DFT results

vdW-DF-C09 gives ZnTe [#194] (started as NiAs type) a theoretical band gap of 0.0 eV. In the lab, ZnTe (zinc blende, F-43m) shows a band gap of 2.25 eV.